Computed values

Sc3AlGa4O12 [R3] by PBEsol → E_f -2.69 eV atom⁻¹
WMoGeSi3 [Pm] by PBE (remark: doubtful: it includes the strain energy of another functional's geometry) → E_f -0.30 eV atom⁻¹
BiLi₂NbO₆ [C2/m] by SevenNet-0 (machine-learned potential) → E_f -1.83 eV atom⁻¹
4Hb-tantalum(IV) selenide, 2D sheet, thickness 1 layer by LDA (remark: doubtful: it includes the strain energy of another functional's geometry) → E_f -0.75 eV atom⁻¹
AlIn₆ [C2/m] by r2SCAN+D3(BJ)-ATM (remark: doubtful: it includes the strain energy of another functional's geometry) → E_f 0.09 eV atom⁻¹
SiC (carborundum) [Cm] by PBEsol → E_f 0.56 eV atom⁻¹ [expt.: SiC (phase not stated): formation enthalpy = -65.3 kJ/mol (298 K)]
AlAs₂Ga₂N [I4̄m2] by rev-vdW-DF2 → E_f -0.22 eV atom⁻¹
Au₂CdGe₂Na [Imm2] by PBEsol → E_f -0.15 eV atom⁻¹
AlAsInN [P3m1] by PBE (remark: doubtful: it includes the strain energy of another functional's geometry) → E_f -0.05 eV atom⁻¹
Al₇MoPt₃W [P312] by rev-vdW-DF2 (remark: doubtful: it includes the strain energy of another functional's geometry) → E_f -0.40 eV atom⁻¹
Ga₅In₃Se₈, 2D sheet by PBEsol → E_f -0.51 eV atom⁻¹
Tl₂ZnCl₄ (thallium tetrachlorozincate) [P2₁] by PW91 (remark: doubtful: it includes the strain energy of another functional's geometry) → E_f -1.16 eV atom⁻¹
CSi₄ [C2/m] by LDA (remark: doubtful: it includes the strain energy of another functional's geometry) → E_f 0.37 eV atom⁻¹
chalcopyrite AgGaSe2 [I-42d] by r2SCAN → E_f -0.54 eV atom⁻¹ [expt.: formation enthalpy = -239.4 kJ/mol (298 K, EMF)]
CN₂Ta₃ [Amm2] by PET-OMAD-S (machine-learned potential) → E_f -0.99 eV atom⁻¹
Ti2RuAl3 [I-4m2] by revPBE (remark: doubtful: it includes the strain energy of another functional's geometry) → E_f -0.46 eV atom⁻¹